Formula  Case  Functional  Remark  Intrinsic-atomic-orbital (IAO) charge of Al (ground state) [e]
amorphous HfO2 on amorphous Al2O3  Al atom (bonded to 3 O at 1.81 to 1.84 Å and 1 Hf at 2.90 Å; 1.6 Å from the defect's centre; 1.2 Å into the amorphous Al2O3 from the interface) at an O vacancy (charge 0; 0.5 Å into the amorphous Al2O3 from the interface) in a stack  DFT-HSE06  one small model of the interface  0.70